[DFT (r2SCAN)] CaAg2GeSi (#107), neutral Ge_Si, 25-atom cell, from the pure elements: formation energy E_f = -0.1 eV
[r2SCAN+rVV10] 6R-TaSe2 (#160), La_Ta (site 1 of 2), 1 in 8: cell length a = 3.582 Å, c lattice constant = 37.72 Å, mean dopant-site bond length (CN = 6) = 2.822 Å, ΔV/V (per-atom volumes) = 5.831 %
[hybrid DFT (HSE06)] Co3Ni5Ge8 (Pm): DOS near E_F (about ±0.4 eV) = 0.229 states/eV per atom
[DFT (r2SCAN)] In5Al2N2P5 (#44), neutral Vac_Al (next to 4 P), 28-atom cell, from the pure elements: formation energy E_f = 4.9 eV
[HSE06+SOC] GdTl9Te6 (I4/m): largest local magnetic moment (spin contribution) = 6.850 Bohr magnetons, largest single-atom μ_orb (magnitude) = 0.012 Bohr magnetons
[DFT (r2SCAN)] ordered Mo0.5W0.5PtPd (#25): DOS near E_F (about ±0.4 eV) = 0.551 states/eV per atom
[DFT (r2SCAN)] MgHfPt2Bi2 (#122), (110) face, 6.8 Å film: work function = 4.2 eV
[hybrid DFT (HSE06)] ordered Cd0.5Zn0.5S0.75Te0.25 (#6), neutral Vac_Cd (next to 4 S), 32-atom cell, from the pure elements (remark: doubtful: it includes the strain energy of another functional's geometry): formation energy E_f = 4.3 eV
[DFT-PBEsol] WCo5 (#189), (10-10) face, 11.3 Å film: specific surface energy = 3.3 J/m^2
[DFT-PBEsol] TaW2Mo2 (#166): DOS near E_F (about ±0.2 eV) = 0.426 states/eV per atom, G_VRH = 126.3 GPa, E_VRH = 329.8 GPa, elastic tensor component C11 = 443.1 GPa, elastic tensor component C12 = 193.4 GPa, elastic tensor component C13 = 207.7 GPa
[DFT-PBEsol] GdZnSn2 (#129): S-wave velocity of the polycrystalline material = 2.162 km s⁻¹, θ_D from elastic constants = 252.7 K
[r2SCAN+D3(BJ)] LiZnCl3 (Cmc21), sheet, 1 layer: cleavage energy E_cl = 0.2 J/m^2
[N12] PdAgS4 (#13) (remark: doubtful: it includes the strain energy of another functional's geometry): E_form = 0.0 eV/atom
[DFT (r2SCAN)] Ga3B2P3Sb2 (#160), Al_Ga (next to 3 P), 8.33% Al: cell length a = 3.794 Å, c lattice constant = 47.21 Å, mean dopant-site bond length (CN = 3) = 2.343 Å, ΔV/V (per-atom volumes) = 0.128 %
[EV93] La2CoAlO6 (#148): calculated VBM–CBM gap = 1.1 eV
[DFT-PBEsol] CuZnTe2 (#156), (11-20) face, 4.1 Å film: specific surface energy = 0.4 J/m^2
[r2SCAN+rVV10] Ba2CdBi2 (#36), (100) face, 5.0 Å film: ionization energy = 2.7 eV
[hybrid DFT (HSE06)] AgCu2PS4 (Pmn21), Sb substituting for S (site 1 of 3), 1 in 16 (remark: doubtful: it includes the strain energy of another functional's geometry): substitution energy E_sub = 2.2 eV
[PET-OMat-S (machine-learned potential)] AgCu2Al (#99), neutral Vac_Cu (8-fold site), 32-atom cell, from the pure elements: formation energy E_f = 0.7 eV
[MS2] In2Ga4P3As3 (#1), neutral As_In (next to 2 As and 2 P), 24-atom cell, from the pure elements (remark: doubtful: it includes the strain energy of another functional's geometry): formation energy E_f = 1.7 eV
[LAK] NiAs-type SnCu (P63/mmc): DOS near E_F (about ±0.4 eV) = 0.294 states/eV per atom
[TM] Sc2Ga3AlN6 (Cmmm), (010) surface, 6.4 Å film: ionization energy = 3.7 eV
[DFT (r2SCAN)] Y6Se2S3 (P-1), neutral Se-on-Y antisite (next to 3 S and 3 Se), 33-atom cell: DOS near E_F (about ±0.4 eV) = 0.551 states/eV per atom
[MEAM (force field)] Mn2Fe (#12), (100) face, 17.3 Å film: specific surface energy = 1.7 J/m^2
[sX-LDA] Ba2Sr2P2O (I4/mmm), (100) surface, 9.6 Å film: EA = 1.7 eV
[PET-OMat-S (machine-learned potential)] RhPt (#141), (110) face, 8.2 Å film: specific surface energy = 2.2 J/m^2
[DFT-PBEsol] ordered Mg0.2Cd0.4Zn0.4Se (#160), (11-20) face, 4.1 Å film: specific surface energy = 0.3 J/m^2
[DFT (r2SCAN)] alpha-SnO (P4/nmm), Cd substituting for Sn, 1 in 16 (remark: doubtful: it includes the strain energy of another functional's geometry): substitution energy E_sub = 0.6 eV
[hybrid DFT (HSE06)] CuPN2 (#122): calculated maximum gap around the Fermi energy = 3.332 eV, calculated electronic gap between occupied and empty levels = 3.332 eV
[hybrid DFT (HSE06)] face-centered cubic Pt, (110) face, 9.7 Å film: calculated VBM–CBM gap = 0.0 eV [expt.: bulk Pt (Fm-3m): band gap = 0 eV (a metal, no gap)]
[BLYP] Sr4PbS5 (#87), (110) face, 6.7 Å film: calculated VBM–CBM gap = 2.4 eV
[DFT (r2SCAN)] ordered MgGeP1.5Sb0.5 (#5): average bond length from Mg to its 4 closest atoms = 2.610 Å